I-42d CdSiAs2(110) on F-43m InSb(110) by r2SCAN+rVV10 with HSE06 band edges => hole barrier from CdSiAs2 into InSb -0.341 eV, electron barrier from InSb into CdSiAs2 1.02 eV
CuSbS2(001) (Pnma) on top of Zr3GeO8(101) (I-42m) by r2SCAN+rVV10 with HSE06 band edges => hole barrier from CuSbS2 into Zr3GeO8 2.69 eV, electron barrier from Zr3GeO8 into CuSbS2 -1.38 eV
HfS2(0001) (P-3m1) on top of ZrO2(111) (Fm-3m) by r2SCAN+rVV10 with HSE06 band edges => hole barrier from HfS2 into ZrO2 0.514 eV, electron barrier from ZrO2 into HfS2 -2.63 eV
CaP(10-10) (P-62m) on top of GaAs(110) (F-43m) by r2SCAN+rVV10 with HSE06 band edges => hole barrier from CaP into GaAs -0.167 eV, electron barrier from GaAs into CaP -0.446 eV
SnTe(100) (Fm-3m) on top of SiO2(01-11) (P3221) by r2SCAN+rVV10 with HSE06 band edges => hole barrier from SnTe into SiO2 4.50 eV, electron barrier from SiO2 into SnTe -3.11 eV
Pbam PbZrO3(100) on P4/nmm Bi2OS2(001) by r2SCAN+rVV10 with HSE06 band edges => hole barrier from PbZrO3 into Bi2OS2 -0.141 eV, electron barrier from Bi2OS2 into PbZrO3 2.45 eV
InSe(0001) (P63/mmc) on top of CdGeAs2(110) (I-42d) by r2SCAN+rVV10 with HSE06 band edges => hole barrier from InSe into CdGeAs2 -0.586 eV, electron barrier from CdGeAs2 into InSe 0.0823 eV
BeTe(100) (F-43m) on top of ZnP2(001) (P43212) by r2SCAN+rVV10 with HSE06 band edges => hole barrier from BeTe into ZnP2 0.813 eV, electron barrier from ZnP2 into BeTe 1.07 eV
B6As(10-11) (R-3m) on top of SrBi2O4(100) (C2/m) by r2SCAN+rVV10 with HSE06 band edges => hole barrier from B6As into SrBi2O4 1.30 eV, electron barrier from SrBi2O4 into B6As 1.16 eV
Fm-3m SnTe(100) on I4/mmm Cs2HgO2(110), fit 3 by r2SCAN+rVV10 with HSE06 band edges => hole barrier from SnTe into Cs2HgO2 3.03 eV, electron barrier from Cs2HgO2 into SnTe -0.123 eV
PtS2(0001) (P-3m1) on top of MoO3(100) (Pnma) by r2SCAN+rVV10 with HSE06 band edges => hole barrier from PtS2 into MoO3 2.79 eV, electron barrier from MoO3 into PtS2 0.788 eV
CdS(100) (F-43m) on top of ZnGa2O4(100) (Fd-3m), fit 2 by r2SCAN+rVV10 with HSE06 band edges => hole barrier from CdS into ZnGa2O4 2.25 eV, electron barrier from ZnGa2O4 into CdS -0.0615 eV